Simulation summary

Crystal & Case & Theory & Remark & Result \\
\hline
amorphous Si₂N₂O functionalized with NH₂ at 1.7/nm², OH at 3.4/nm² and NH at 3.4/nm² & reaction O-H* + Hf(MeCp)2Me(OMe) → O-Hf(MeCp)2Me* + MeOH (Hf(MeCp)2Me(OMe) = methoxo(methyl)bis(methylcyclopentadienyl)hafnium), 1.18 nm² of surface per supercell & optB88-vdW//r2SCAN+rVV10 & r2SCAN+rVV10 missed its lab check on barriers; its edge-sharing tetrahedra may be unusually reactive; one patch of a glass that a learned potential made; the slab has a lower form & activation energy Ea referenced to the adsorbed state 0.70 eV; apparent activation energy relative to the separated reactants -0.68 eV \\
dried amorphous SiO₂ with 1.4 × 10¹⁴ free OH/cm² and strained, exposed surface Si & reaction HfCl4 → HfCl3* + Cl* at a full inhibitor layer of (dimethylamino)trimethylsilane (bound by SiMe3(NMe2) → SiC3H9* + C2H6N*; 0.7 per nm²), 1.45 nm² surface unit cell, gas-phase pressure of 10 Pa & transition-state theory on ωB97M-V//r2SCAN+rVV10 & not checked against measurements; one patch of a glass that a learned potential made; the product can fall back, so it assumes a further step that takes 1 s; the slab has a lower form; with estimated vibrations & log10 of the net turnover frequency in s⁻¹ at 150 °C, neglecting competing reactions 1.1; log10 of the net turnover frequency in s⁻¹ at 250 °C, neglecting competing reactions 0.4; log10 of the net turnover frequency in s⁻¹ at 350 °C, neglecting competing reactions -1.3 \\
bare Rh(111) versus amorphous SiO2 with 4.1 OH per nm² & initial uptake of RuO4 with no inhibitor, precursor at 10 Pa & transition-state theory on optB88-vdW//r2SCAN+rVV10 (no better than guessing on published processes) & r2SCAN+rVV10 missed its lab check on sticking probabilities; first steps on ideal surfaces, not a film's selectivity; one patch of a glass that a learned potential made; the limits are for a further step that takes 1 s or no time; the slab has a lower form; this approach missed its lab check on selectivity; uptake on Rh(111) may be too high & log10 uptake-rate ratio, Rh(111) over SiO₂, at 150 °C (lower bound) 10.1; log10 uptake-rate ratio, Rh(111) over SiO₂, at 250 °C (lower bound) 9.0; log10 uptake-rate ratio, Rh(111) over SiO₂, at 350 °C (lower bound) 8.2; upper bound on log10 of the uptake-rate ratio, Rh(111) to SiO₂, at 150 °C 22.2; upper bound on log10 of the uptake-rate ratio, Rh(111) to SiO₂, at 250 °C 21.1; upper bound on log10 of the uptake-rate ratio, Rh(111) to SiO₂, at 350 °C 20.3 \\
clean Mo(110) surface & reaction Mo(CO)6 → Mo(CO)5* + CO* at a full inhibitor layer of butanethiol (bound by BuSH → C4H9S* + ½ H2; 5.9 per nm²), less one molecule per cell,, 1.54 nm² surface unit cell, gas-phase pressure of 10 Pa & transition-state theory on optB88-vdW//r2SCAN+rVV10 & not checked against measurements; from a constrained structure, not a true saddle; the inhibitors move aside, over an unknown barrier; the top may be a constrained point on the way into the layer; the top of the way in, as none of the reaction's own was located; with estimated vibrations & kB T² d ln k/dT for the reaction from the adsorbed state at 250 °C 1.53 eV; log10 of the forward rate constant from the adsorbed state (s⁻¹) at 250 °C -2.7; log10 of the reverse rate constant in s⁻¹ at 250 °C -8.5; log10 of the reactive sticking coefficient at 250 °C -15.5 \\
clean Cu(100) surface & reaction Ru(tmm)(CO)3 → Ru(tmm)(CO)2* + CO* (Ru(tmm)(CO)3 = tricarbonyl(trimethylenemethane)ruthenium) at a full inhibitor layer of aniline (bound by aniline → C6H6N* + ½ H2; 3.9 per nm²), less one molecule per cell,, 1.01 nm² of surface per supercell & rev-vdW-DF2//r2SCAN+rVV10 & not checked against measurements; the inhibitors move aside, over an unknown barrier; the top may be a constrained point on the way into the layer & apparent activation energy relative to the separated reactants 0.01 eV; shift of the transition-state energy by the inhibitor, inhibited less uninhibited surface, each at its best site 0.51 eV \\
amorphous HfO2 with 6.7 OH per nm² & tetrakis(dimethylamido)hafnium adsorbed on a full inhibitor layer of butyl(dimethylamino)dimethylsilane (bound by SiMe2(nBu)(NMe2) + H* → SiC6H15* + C2H7N; 2.5 per nm²), 1.19 nm² cell & r2SCAN+rVV10 & not checked against measurements; one patch of a glass that a learned potential made & adsorption energy of the intact molecule, negative when bound -0.74 eV \\
bare (100) face of TiN & reaction NiCp2 → C10H9Ni* + H* (by C-H scission, with the H going to the surface's N; NiCp2 = bis(cyclopentadienyl)nickel), 1.16 nm² of surface per supercell & r2SCAN+rVV10 & - & length of the new H-N bond in the product 1.04 Å \\
disordered RuO2 layer on Ru(0001), with 3.8 OH per nm² (a model of ruthenium's native oxide), carrying the product of O-H* + MoOCl4 → O-MoOCl3* + HCl & H2 adsorbed, 1.57 nm² of surface per supercell & r2SCAN+rVV10 & not checked against measurements; one patch of a glass that a learned potential made & adsorption energy of the intact molecule, negative when bound -0.13 eV \\
bare cubic TaN(100), distorted & reaction RuCpEt(CO)2 → C9H9O2Ru* + H* (by C-H scission, on the surface's metal atoms; RuCpEt(CO)2 = dicarbonyl(cyclopentadienyl)(ethyl)ruthenium), 1.54 nm² of surface per supercell & RPBE//r2SCAN+rVV10 & not checked against measurements; a structure isn't fully relaxed; its electronic state is in doubt; the ideal slab's distortion is peculiar to this cell & energy of the adsorbed products relative to the separated reactants -0.46 eV \\
Cu2O(100) with 5.6 bridging OH per nm² (a model of copper's native oxide), carrying the product of Ru(C6H6)(chd) → C12H13Ru* + H* (by C-H scission, and then H2O leaves to the gas, taking the surface's OH with it) & reaction Ru(chd)(C6H5)* + H2 → Ru(C6H5)(H2)* + chd (with the co-reactant's H-H bond parted), 1.43 nm² surface unit cell, gas-phase pressure of 10 Pa & transition-state theory on HSE06-D3(BJ)//r2SCAN+rVV10 & not checked against measurements; a higher saddle may lie on the way; a lower path may exist; an unconfirmed saddle; the precursor's own reaction is doubtful; the saddle may be that of another motion; with estimated vibrations & log10 of the net turnover frequency in s⁻¹ at 150 °C, neglecting competing reactions -10.1; log10 of the net turnover frequency in s⁻¹ at 250 °C, neglecting competing reactions -7.5; log10 of the net turnover frequency in s⁻¹ at 350 °C, neglecting competing reactions -5.6; log10 of the net turnover frequency in s⁻¹ at 450 °C, neglecting competing reactions -4.3 \\
clean Ru(0001) surface & reaction [C4H9S]* + TiI4 → I* + [C4H9S]TiI3 at a full inhibitor layer of butanethiol (bound by BuSH → C4H9S* + ½ H2; 5.7 per nm²), 1.57 nm² surface unit cell, gas-phase pressure of 10 Pa & transition-state theory on rev-vdW-DF2//r2SCAN+rVV10 & not checked against measurements; a higher saddle may lie on the way; an inhibitor lifts off the surface, over an unknown barrier; from a constrained structure, not a true saddle; includes a rearrangement of the surface; the top may be a constrained point on the way into the layer; with estimated vibrations & kB T² d ln k/dT for the reaction from the adsorbed state at 400 °C 2.74 eV; log10 of the forward rate constant from the adsorbed state (s⁻¹) at 400 °C -8.2; log10 of the reverse rate constant in s⁻¹ at 400 °C 2.2; log10 of the reactive sticking coefficient at 400 °C -21.5 \\
amorphous MoO3 with 4.1 OH per nm² (a model of molybdenum's native oxide), carrying the product of O-H* + Ru(dmpd)2 → O-Ru(dmpd)* + Hdmpd & H2 adsorbed, 1.46 nm² of surface per supercell & r2SCAN+rVV10 & one patch of a glass that a learned potential made; the precursor's own reaction is doubtful & nearest molecule-to-surface H-H distance 2.03 Å; net molecular charge in the adsorbed state (Bader partitioning) 0.01 e \\
(0001)-oriented 4H-SiC whose topmost Si atoms each carry one chemisorbed H & reaction Si-H* + Hf(MeCp)2Me(OMe) → Si-OMe* + HfH(MeCp)2Me (Hf(MeCp)2Me(OMe) = methoxo(methyl)bis(methylcyclopentadienyl)hafnium), 0.98 nm² surface unit cell, gas-phase pressure of 10 Pa & transition-state theory on ωB97M-V//r2SCAN+rVV10 & r2SCAN+rVV10 missed its lab check on sticking probabilities; a lower path may exist; on the hexagonally stacked one of this polytype's two terraces; with estimated vibrations & log10 of the forward rate constant from the adsorbed state (s⁻¹) at 250 °C -15.1 \\
2×1 reconstruction of Si(100) with one NH₂ and one H coadsorbed on each dimer and NH₂ at the same end of every dimer in a row & reaction Si-H* + MoCl5 → Si-Cl* + MoHCl4, 1.18 nm² of surface per supercell & r2SCAN+rVV10 & - & length of the new Si-Cl bond in the product 2.11 Å \\
Si0.5Ge0.5(100)-(2×1), with one H on each dimer atom & reaction Ge-H* + MoF6 → Ge-MoF5* + HF, 1.22 nm² cell, gas at 10 Pa & transition-state theory on HSE06-D3(BJ)//r2SCAN+rVV10 & r2SCAN+rVV10 missed its lab check on sticking probabilities; a higher saddle may lie on the way; an electron probably moves on adsorption; its electronic state is in doubt; one random arrangement of the alloy; the path was followed in a higher electronic state; with estimated vibrations & log10 of the net turnover frequency in s⁻¹ at 150 °C, neglecting competing reactions -10.3; log10 of the net turnover frequency in s⁻¹ at 250 °C, neglecting competing reactions -8.3; log10 of the net turnover frequency in s⁻¹ at 350 °C, neglecting competing reactions -6.9; log10 of the net turnover frequency in s⁻¹ at 450 °C, neglecting competing reactions -5.9 \\
hydroxylated (0001) face of hexagonal wurtzite ZnO with OH in bridging positions at 5.6 groups per nm² & reaction Mo(CO)6 → Mo(CO)5* + CO, 1.08 nm² of surface per supercell & r2SCAN+rVV10 & the polar slab has an unscreened field & length of the new Mo-O bond in the product 2.24 Å \\
clean CoSi₂(111) terminated by a Si-Co-Si trilayer & MoO2Cl2 adsorbed on a full inhibitor layer of (dimethylamino)trimethylsilane (bound by SiMe3(NMe2) → SiC5H14N* + H*; 2.7 per nm²), 1.10 nm² surface unit cell, gas-phase pressure of 10 Pa & transition-state theory on r2SCAN+rVV10 & not checked against measurements; it binds more strongly between the inhibitors; rates may be too high at low temperature; with estimated vibrations & lg θeq for molecular adsorption at 400 °C, with no reactions considered -9.7 \\
NH₂/NH-terminated amorphous Si₃N₄ (4.3 NH₂/nm², 4.3 NH/nm²) & reaction N-H* + Ru(EtCp)(NC4H4) → N-Ru(NC4H4)* + EtCpH (Ru(EtCp)(NC4H4) = (ethylcyclopentadienyl)(pyrrolyl)ruthenium), 1.16 nm² surface unit cell, gas-phase pressure of 10 Pa & transition-state theory on rev-vdW-DF2//r2SCAN+rVV10 & this method missed its lab check on sticking probabilities; a structure isn't fully relaxed; its edge-sharing tetrahedra may be unusually reactive; one patch of a glass that a learned potential made; the product can fall back, so it assumes a further step that takes 1 s; the slab has a lower form & log10 of the net turnover frequency in s⁻¹ at 350 °C, neglecting competing reactions -18.7; log10 of the net turnover frequency in s⁻¹ at 450 °C, neglecting competing reactions -15.6 \\
clean Co(0001) surface & H2 adsorbed on a full inhibitor layer of 3-hexyne (bound by hexyne → C6H9* + ½ H2; 3.4 per nm²), 1.47 nm² of surface per supercell & r2SCAN+rVV10 & this method missed its lab check on layers' densities and losses & adsorption energy of the intact molecule, negative when bound -0.05 eV \\
clean W(110) surface & reaction Ta(NtBu)(NMe2)3 → Ta(NtBu)(NMe2)2* + NMe2* (Ta(NtBu)(NMe2)3 = (tert-butylimido)tris(dimethylamido)tantalum) at a full inhibitor layer of aniline (bound by aniline → C6H6N* + ½ H2; 2.7 per nm²), less one molecule per cell,, 1.48 nm² of surface per supercell & rev-vdW-DF2//r2SCAN+rVV10 & not checked against measurements & apparent activation energy relative to the separated reactants 0.07 eV; shift of the transition-state energy by the inhibitor, inhibited less uninhibited surface, each at its best site 3.78 eV; energy of the adsorbed products relative to the separated reactants -0.71 eV \\
amorphous Ta2O5 with 4.7 OH per nm², carrying the product of O-H* + Ru(acac)2(CO)2 → O-Ru(acac)(CO)2* + Hacac & reaction Ru(acac)(CO)2* + H2 → RuH(CO)2* + Hacac, 1.27 nm² surface unit cell, gas-phase pressure of 10 Pa & transition-state theory on rev-vdW-DF2//r2SCAN+rVV10 & not checked against measurements; a lower path may exist; one patch of a glass that a learned potential made; the precursor's own reaction is doubtful; the reference surface relaxed to a lower form; the slab has a lower form & log10 of the net turnover frequency in s⁻¹ at 150 °C, neglecting competing reactions -16.7; log10 of the net turnover frequency in s⁻¹ at 250 °C, neglecting competing reactions -12.9; log10 of the net turnover frequency in s⁻¹ at 350 °C, neglecting competing reactions -10.3; log10 of the net turnover frequency in s⁻¹ at 450 °C, neglecting competing reactions -8.4 \\
bare NiAl(110) & reaction Ru(EtCp)2 → Ru(EtCp)* + EtCp* (Ru(EtCp)2 = bis(ethylcyclopentadienyl)ruthenium), 0.92 nm² cell, gas at 10 Pa & transition-state theory on r2SCAN+rVV10 & this method missed its lab check on sticking probabilities; a lower path may exist; crowded by its periodic images; the product can fall back, so it assumes a further step that takes 1 s; with estimated vibrations & log10 of the net turnover frequency in s⁻¹ at 150 °C, neglecting competing reactions -12.5; log10 of the net turnover frequency in s⁻¹ at 250 °C, neglecting competing reactions -10.2; log10 of the net turnover frequency in s⁻¹ at 350 °C, neglecting competing reactions -9.4; log10 of the net turnover frequency in s⁻¹ at 450 °C, neglecting competing reactions -9.8 \\
2×1-reconstructed Ge(100) with both atoms of each dimer terminated by one H apiece & reaction Ge-H* + HfCl4 → Ge-Cl* + HfHCl3, 1.28 nm² of surface per supercell & r2SCAN+rVV10 & this method missed its lab check on barriers & activation energy Ea referenced to the adsorbed state 1.24 eV; apparent activation energy relative to the separated reactants 0.68 eV \\
(0001) facet of hexagonal La₂O₃ bearing 10.0 hydroxyl (OH) groups per square nanometer & reaction Ru(tmm)(CO)3 → RuC7H6O3* (in which the surface's O-H bond parts; Ru(tmm)(CO)3 = tricarbonyl(trimethylenemethane)ruthenium), 1.20 nm² of surface per supercell & r2SCAN+rVV10 & the slab has a lower form; the surface has many forms, and lower ones may exist & Bader partial charge on the reacting O atom in the transition-state structure -1.23 e; Bader partial charge on the reacting H atom in the transition-state structure 0.60 e; Bader partial charge on the reacting C atom in the transition-state structure 1.06 e \\
AlN(0001) with θ(NH₂) = 0.75 and θ(NH₃) = 0.25 per top-layer Al atom & reaction N-H* + MoOCl4 → N-MoOCl3* + HCl, 1.00 nm² of surface per supercell & r2SCAN+rVV10 & not checked against measurements; the polar slab has an unscreened field & annealed-surface reaction energy, separated reactants to separated products -0.97 eV \\
amorphous WO3 with 4.1 OH per nm² (a model of tungsten's native oxide) & reaction C4H10O3P* + H2O → BuPO3H2 + OH* at a full inhibitor layer of butylphosphonic acid (bound by BuPO3H2 + OH* → PC4H10O3* + H2O; 1.4 per nm²), 1.46 nm² cell, gas at 10 Pa & transition-state theory on ωB97M-V//r2SCAN+rVV10 & r2SCAN+rVV10 missed its lab check on layers' densities and losses; an approximate top, which may be no true saddle; an unconfirmed saddle; one patch of a glass that a learned potential made; with estimated vibrations & kB T² d ln k/dT for the reaction from the adsorbed state at 250 °C 2.09 eV; log10 of the forward rate constant from the adsorbed state (s⁻¹) at 250 °C -4.9; log10 of the reverse rate constant in s⁻¹ at 250 °C -0.7; log10 of the reactive sticking coefficient at 250 °C -16.8 \\
model of the native oxide film on cobalt, wurtzite CoO(0001) with bridging OH at a surface density of 5.7 nm⁻² & reaction O-[C6H11]* + HfCl4 → O-HfCl3* + [C6H11]Cl* at a full inhibitor layer of 3-hexyne (bound by hexyne + H* → C6H11*; 2.8 per nm²), less one molecule per cell,, 1.40 nm² surface unit cell, gas-phase pressure of 10 Pa & transition-state theory on r2SCAN+rVV10 & not checked against measurements; an unconfirmed saddle; other bonds change too; the product can fall back, so it assumes a further step that takes 1 s; with estimated vibrations & log10 of the net turnover frequency in s⁻¹ at 150 °C, neglecting competing reactions -22.9; log10 of the net turnover frequency in s⁻¹ at 250 °C, neglecting competing reactions -16.1; log10 of the net turnover frequency in s⁻¹ at 350 °C, neglecting competing reactions -11.9 \\
amorphous Al2O3 with 7.2 OH per nm² & reaction Ru(acac)2(CO)2 → Ru(acac)2(CO)* + CO (Ru(acac)2(CO)2 = bis(acetylacetonato)dicarbonylruthenium), 2.22 nm² cell & ωB97M-V//r2SCAN+rVV10 & not checked against measurements; one patch of a glass that a learned potential made; the slab has a lower form & net reaction energy with reactants and products at infinite separation -0.45 eV \\
clean (001) surface of C54-type TiSi₂ & reaction C4H12NSi* + H2O → C4H13NSi + OH* at a full inhibitor layer of bis(dimethylamino)dimethylsilane (bound by SiMe2(NMe2)2 → SiC4H12N* + C2H6N*; 1.3 per nm²), 1.57 nm² of surface per supercell & rev-vdW-DF2//r2SCAN+rVV10 & r2SCAN+rVV10 missed its lab check on layers' densities and losses; the slab has a lower form & activation energy Ea referenced to the adsorbed state 0.55 eV; apparent activation energy relative to the separated reactants -0.12 eV; energy of the adsorbed products relative to the separated reactants -1.14 eV; net reaction energy with reactants and products at infinite separation 0.02 eV; energy of desorption of the volatile product 1.16 eV \\
bare Cu(111) surface relative to amorphous SiO₂ with 4.1 OH nm⁻² & initial uptake of triisobutylaluminium with no inhibitor, under 10 Pa of precursor & transition-state theory on r2SCAN+rVV10 (no better than guessing on published processes) & this method missed its lab check on sticking probabilities; first steps on ideal surfaces, not a film's selectivity; one patch of a glass that a learned potential made; the slab has a lower form; this approach missed its lab check on selectivity; uptake on Cu(111) may be too high & log10[uptake rate on Cu(111) / uptake rate on SiO₂] at 150 °C 0.0; log10[uptake rate on Cu(111) / uptake rate on SiO₂] at 250 °C 0.0; log10[uptake rate on Cu(111) / uptake rate on SiO₂] at 350 °C 0.0 \\
hydroxylated monoclinic ZrO2(-111), with 4.5 bridging OH per nm², carrying the product of O-H* + Mo(MeCp)(CO)2(NO) → O-Mo(CO)2(NO)* + MeCpH & H2 adsorbed, 1.33 nm² cell, gas at 10 Pa & transition-state theory on optB88-vdW//r2SCAN+rVV10 & not checked against measurements; the reference surface relaxed to a lower form & lg θeq for molecular adsorption at 250 °C, with no reactions considered -6.8 \\